First-principles data

reaction SiN(CH3)2* + H* → HN(CH3)2* + Si* on Si/Ti-terminated Ti5Si3(0001) by r2SCAN+rVV10//rev-vdW-DF2 (remark: the same calculation in rev-vdW-DF2 missed its lab check; run without spin, with rev-vdW-DF2's change with spin added; the program warned about an electronic state; the saddle is only one stage's, and another may be higher; a much lower path may exist; DFT didn't follow the whole path) -> activation energy Ea (reference: reactants adsorbed separately) 2.53 eV
a shorted capacitor of polar (Pca21) Hf0.5Zr0.5O2 (111) between Ir(111) electrodes, 6 cation planes thick, ordered alloy, fcc Ir strained to fit the film, abrupt single-domain model, polarization counted from cubic fluorite, with 1/2 N added for each outermost cation at its top interface, polarized away from the top interface, planes counted from the interface that the polarization points away from by r2SCAN+rVV10 (remark: not checked against measurements) -> N(EF) in cation plane 1 0.024 per eV per cation, N(EF) in cation plane 2 0.0013 per eV per cation, N(EF) in cation plane 3 8.8e-05 per eV per cation, N(EF) in cation plane 4 0.00015 per eV per cation, N(EF) in cation plane 5 0.0039 per eV per cation, N(EF) in cation plane 6 0.063 per eV per cation
the reaction Rh(EtCp)(chd)* + O* → Rh(cyclo[C(CHCH3)CHCHCHCH])(chd)* + OH* on Rh(100), chd: 1,3-cyclohexadiene by RPBE//rev-vdW-DF2 -> activation energy Ea (reference: reactants adsorbed separately) 0.78 eV
SiO₂ (amorphous, F coverage 4.1 nm⁻²), etch step (*O)2SiF2 + CHF3(g) → (*O)SiF3 + *OCHF2 (CHF3 breaking the Si-O back bond; once the site has reacted with 1 HF), reacting Si: initial d(Si-F) = 1.56, 1.57 Å, d(Si-O) = 1.60, 1.60 Å, 1.60 Å bond broken, 1.45 nm² supercell by transition-state theory on HSE06-D3(BJ)//r2SCAN+rVV10 (remark: r2SCAN+rVV10 missed its lab check on barriers; one patch of a glass that a learned potential made; one site of one small amorphous model; the surface is metastable, as it has a lower form) -> base-10 logarithm of the reaction rate in s⁻¹ per unoccupied site, starting from the gaseous reactant at 1 Torr and 25 °C -41.0, base-10 logarithm of the reaction rate in s⁻¹ per unoccupied site, starting from the gaseous reactant at 1 Torr and 250 °C -22.9, base-10 logarithm of the reaction rate in s⁻¹ per unoccupied site, starting from the gaseous reactant at 1 Torr and 600 °C -12.9, common logarithm of the rate coefficient in s⁻¹ for crossing the barrier from the adsorbed state at 25 °C -33.7, common logarithm of the rate coefficient in s⁻¹ for crossing the barrier from the adsorbed state at 250 °C -14.1, common logarithm of the rate coefficient in s⁻¹ for crossing the barrier from the adsorbed state at 600 °C -3.6